Calculated properties

low-density amorphous InGaZnO4 (5.53 g/cm³), O atom (of a hydroxyl; neighbours In at 2.19 Å (which has 6 O), In at 2.20 Å (6 O), Zn at 2.27 Å (4 O); H at 0.981 Å; 0.98 Å from the defect) at interstitial H (charge +1; as a hydroxyl; nearest metals In at 2.6 Å, In at 2.6 Å, Zn at 2.8 Å, Ga at 3.0 Å and Ga at 3.0 Å); LAK ΔSCF on r2SCAN geometries (remark: a learned potential made the glass; without the cell's charged background, about 0.2 eV higher per unit of positive charge); O 1s chemical shift in binding energy, referenced to the average of all O sites in the defect-free film 1.92 eV
amorphous In-Ga-Zn-O (In:Ga:Zn = 3:2:1), O atom (neighbours Ga at 1.84 Å (which has 4 O), Zn at 1.96 Å (4 O), In at 2.04 Å (4 O); 2.72 Å from the defect) at an O vacancy (charge +2; the missing O was bonded to 2 In and 1 Zn; nearest metals In at 2.3 Å, In at 2.6 Å, Zn at 2.8 Å, Ga at 2.9 Å and Ga at 3.4 Å); HSE06 ΔSCF on r2SCAN geometries (remark: not checked against measurements; a learned potential made the glass; without the cell's charged background, about 0.2 eV higher per unit of positive charge); O 1s chemical shift in binding energy, referenced to the average of all O sites in the defect-free film 0.27 eV
hydroxylated monoclinic HfO2(-111), with 2.3 terminal OH and 2.3 bridging OH per nm², O atom (bonded to C and Si, and to Hf of the surface) of intact adsorbed (3-aminopropyl)triethoxysilane, coverage 0.76 per nm²; HSE06 ΔSCF on r2SCAN+rVV10 geometries (remark: not checked against measurements; partly dissociated, with a bond stretched by over 18%; a bond of the surface opens); core-level O 1s binding-energy shift (relative to O bonded to C and Si in gaseous APTES) -0.96 eV
bare Ir(111) surface, O atom (bonded to C, and to Ir of the surface) of intact adsorbed acetic acid, adsorption density 0.98 nm⁻²; r2SCAN ΔSCF on r2SCAN+rVV10 geometries (remark: not checked against measurements); O 1s core-electron binding energy shift (ΔCEBE) relative to O bound to C in an isolated AcOH molecule once the adsorbate-free substrate's work function is added -0.48 eV; O 1s binding-energy shift excluding final-state relaxation, relative to O bound to C in gaseous AcOH and aligned to the vacuum level by adding the adsorbate-free work function 2.64 eV; final-state term of ΔBE(O 1s) vs. O bonded to C in gas-phase AcOH, after adding the work function Φ of the adsorbate-free surface -3.12 eV
Si(001)/SiO2/Al2O3 stack, O atom (bonded to 2 Si at 1.58 to 1.60 Å with an angle of 134°; 0.3 Å into the amorphous Al2O3 from the SiO2/Al2O3 interface nearest the channel's upper face) in a stack; r2SCAN ΔSCF on HSE06 geometries (remark: atoms' shifts narrowly missed their lab check; one small model of the interface; includes this model's interface dipole); O 1s BE shift (vs. mean line inside the a-SiO2 on top of the channel) 0.64 eV
amorphous In-Ga-Zn-O (In:Ga:Zn = 2:1:3), O atom (of a hydroxyl; neighbours In at 2.12 Å (which has 5 O), Zn at 2.24 Å (5 O), In at 2.28 Å (6 O); H at 1.009 Å; 1.01 Å from the defect) at interstitial H (charge +1; as a hydroxyl; nearest metals Zn at 2.5 Å, In at 2.7 Å, In at 2.7 Å, In at 2.7 Å and Zn at 2.9 Å); HSE06 ΔSCF on r2SCAN geometries (remark: a learned potential made the glass; includes a lasting rearrangement of the glass; without the cell's charged background, about 0.2 eV higher per unit of positive charge); O 1s chemical shift in binding energy, referenced to the average of all O sites in the defect-free film 1.19 eV
α-cristobalite SiO2(101) slab with single (Q3) silanols at a coverage of 4.9 nm⁻², O atom (in a molecule with no bond to the surface; bonded to C and Si; accepting an H bond from O; one of 3 alike) of intact adsorbed SiPh(OMe)3, adsorption density 0.61 nm⁻²; HSE06 ΔSCF on r2SCAN+rVV10 geometries (remark: not checked against measurements); core-level O 1s binding-energy shift (relative to O bonded to C and Si in gaseous SiPh(OMe)3) 0.76 eV
baddeleyite (ZrO2), magnesium substituting for zirconium (Mg_Zr), charge 0, atom: O with 1 O at 1.49 Å, 1 Mg at 2.06 Å and 1 Zr at 2.22 Å, 2.1 Å from the defect; PBEsol ΔSCF on r2SCAN geometries (remark: such values missed their lab check); O 1s XPS chemical shift vs. the equivalent site in the defect-free crystal 2.03 eV; O 1s core-level binding energy shift relative to the average over O sites in the perfect crystal 1.80 eV